Crystal & System & Method & Remark & Energy relative to the rutile phase [meV per formula unit] \\
\hline
TiO$_{2}$:Ge (α-PbO$_{2}$ structure, 7 Ge_Ti in the 8-f.u. cell) & one quasi-random realization, no residual stress & PBEsol & the same calculation in r2SCAN+rVV10 missed its lab check; these methods wrongly put other TiO2 phases below rutile; the α-PbO2-type cell's phonons weren't tested & 62.9 \\
TiO$_{2}$ (anatase, 8 f.u.) with Ti partially replaced by 1 Dy and 1 Ta & most stable configuration found, fully relaxed cell & LDA & the same calculation in r2SCAN+rVV10 missed its lab check; these methods wrongly put other TiO2 phases below rutile & -42.9 \\
SnO$_{2}$ in the anatase structure & fully relaxed & r2SCAN+rVV10 & this method missed its lab check & 310.0 \\
α-PbO2-type TiO2 with 1 La for Ti and 1 Ta for Ti in 16 formula units & lowest arrangement found, stress-free & r2SCAN+rVV10 & this method missed its lab check; the rutile cell is partly reconstructed; the rutile cell can't hold a distortion that may lower it; the α-PbO2-type cell is partly reconstructed; these methods wrongly put other TiO2 phases below rutile; the α-PbO2-type cell's phonons weren't tested & -73.3 \\
brookite TiO2 with 4 Ga for Ti and 2 O vacancies in 8 formula units & most stable configuration found, fully relaxed cell & HSE06 on r2SCAN+rVV10 geometries & the same calculation in r2SCAN+rVV10 missed its lab check; the rutile cell is probably only metastable; these methods wrongly put other TiO2 phases below rutile; the brookite cell's phonons weren't tested & -183.6 \\
brookite TiO$_{2}$:Sn (2 Sn_Ti in 8 f.u.) & one quasi-random realization, no residual stress & LDA & the same calculation in r2SCAN+rVV10 missed its lab check; these methods wrongly put other TiO2 phases below rutile; the brookite cell's phonons weren't tested & 11.6 \\
anatase TiO$_{2}$ with 2 W_Ti + 1 Ti vacancy per 8 f.u. & most stable configuration found, fully relaxed cell & LDA & the same calculation in r2SCAN+rVV10 missed its lab check; these methods wrongly put other TiO2 phases below rutile & 33.8 \\
TiO$_{2}$ in the α-PbO$_{2}$ structure with 2 Ti replaced by Dy and 1 oxygen vacancy in a cell of 8 formula units & most stable configuration found, fully relaxed cell & PBEsol & the same calculation in r2SCAN+rVV10 missed its lab check; the α-PbO2-type cell is probably only metastable; the α-PbO2-type cell is partly reconstructed; these methods wrongly put other TiO2 phases below rutile; the α-PbO2-type cell's phonons weren't tested & -95.8 \\
TiO$_{2}$ in the α-PbO$_{2}$ structure with 2 Ti replaced by Y and 1 oxygen vacancy in a cell of 8 formula units & most stable configuration found, fully relaxed cell & HSE06 on r2SCAN+rVV10 geometries & the same calculation in r2SCAN+rVV10 missed its lab check; the α-PbO2-type cell is probably only metastable; the α-PbO2-type cell is partly reconstructed; these methods wrongly put other TiO2 phases below rutile; the α-PbO2-type cell's phonons weren't tested & -55.7 \\
anatase TiO$_{2}$ with 1 Ti replaced by C in a supercell of 8 formula units & fully relaxed & HSE06 on r2SCAN+rVV10 geometries & the same calculation in r2SCAN+rVV10 missed its lab check; these methods wrongly put other TiO2 phases below rutile & 0.7 \\
brookite TiO2 with 2 Ca for Ti and 2 O vacancies in 8 formula units & most stable configuration found, fully relaxed cell & LDA & the same calculation in r2SCAN+rVV10 missed its lab check; the rutile cell is probably only metastable; the rutile cell is partly reconstructed; the brookite cell is probably only metastable; the brookite cell is partly reconstructed; these methods wrongly put other TiO2 phases below rutile; the brookite cell's phonons weren't tested & -122.1 \\
TiO$_{2}$ (anatase, 8 f.u.) with Ti partially replaced by 4 Al and 4 Ta & most stable configuration found, fully relaxed cell & HSE06 on r2SCAN+rVV10 geometries & the same calculation in r2SCAN+rVV10 missed its lab check; these methods wrongly put other TiO2 phases below rutile & -32.1 \\
TiO$_{2}$:Hf (α-PbO$_{2}$ structure, 5 Hf_Ti in the 8-f.u. cell) & one quasi-random realization, no residual stress & PBEsol & the same calculation in r2SCAN+rVV10 missed its lab check; these methods wrongly put other TiO2 phases below rutile; the α-PbO2-type cell's phonons weren't tested & -36.8 \\
anatase TiO$_{2}$ with 3 Ga_Ti + 1 Ga_i per 12 f.u. & most stable configuration found, fully relaxed cell & r2SCAN+rVV10 & this method missed its lab check; the rutile cell can't hold a distortion that may lower it; these methods wrongly put other TiO2 phases below rutile & 12.1 \\
α-PbO2-type TiO2 with 3 Sn for Ti in 8 formula units & one quasi-random cell, stress-free & PBEsol & the same calculation in r2SCAN+rVV10 missed its lab check; these methods wrongly put other TiO2 phases below rutile; the α-PbO2-type cell's phonons weren't tested & -23.7 \\
α-PbO$_{2}$-type TiO$_{2}$ co-doped with 1 Al on Ti sites and 1 F on O sites in 8 formula units & most stable configuration found, fully relaxed cell & LDA & the same calculation in r2SCAN+rVV10 missed its lab check; these methods wrongly put other TiO2 phases below rutile; the α-PbO2-type cell's phonons weren't tested & -14.3 \\